Computed values

Formula; Symmetry; Case; Functional; Remark; VBM depth below vacuum [eV]; experiment
Al₄GeO₈ (001); C2/m; 7.6 Å thick film; r2SCAN; -; 6.87; -
GaAl₃Sb₄ (11-20); R3m; 4.4 Å thick film; r²SCAN+D3(BJ); -; 5.26; -
Na3ClI2; P-3m1; (11-20) surface, 6.6 Å film; PBE; -; 5.55; -
CdZnSe₂ (11-20); P3m1; 8.4 Å thick film; PBEsol; -; 5.88; -
wurtzite ZnSe; P63mc; (10-10) surface, 10.3 Å film; HSE06@PBE; -; 6.31; ZnSe (F-43m): ionisation energy = 6.7 eV (sum of band gap and electron affinity)
Cd2HgSTe2; Imm2; (010) surface, 8.9 Å film; PBEsol+D3(BJ); -; 5.28; -
KAlF₄; -; thin film exposing the (100) face, about 7 Å thick, orientation given in the ordered crystal's axes, with hydrogen in place of the outermost fluorine; PBE+D4; -; 7.20; -
Mg₂CaCl₆; C2/m; 2D sheet, 2L; optB88-vdW; -; 8.31; -
MgZnF₄ (100); Cmmm; 16.8 Å thick film; PBE0@PBE; -; 11.17; -
3R-MoSe₂; -; 2D sheet, 5L; optB88-vdW; doubtful; 5.17; -
Bi4SSe5; -; sheet; PBE0@PBE; doubtful; 6.60; -
LaBiAl₂O₆ (100); I-42m; 10.7 Å thick film; LDA; -; 6.41; -